formula & space group & case & theory & volume [Å³ per atom] \\
\hline
Pd3Nb2 & No. 71 & under uniaxial strain of -3% in the [010] direction & DFT (PBEsol) & 15 \\
AlZn3 & No. 12 & biaxial ε_∥ = +1%, (010) plane & SevenNet-0 (machine-learned potential) & 16 \\
PdTeSe & No. 14 & under uniaxial strain of +0.8% in the [010] direction & rVV10 & 24 \\
AlGa5P6 & No. 157 & - & GFN1-xTB (tight binding) & 22 \\
Y2FeZnC & P4/mmm & +3.6% uniaxial strain along [110] & AM05 & 18 \\
AlB2N3 & P3m1 & at 1.5 GPa & vdW-DF2 & 8 \\
RuTaC & No. 189 & - & PET-OMAD-S (machine-learned potential) & 12 \\
Al2AgKS4 & No. 121 & - & DFT (PBEsol) & 23 \\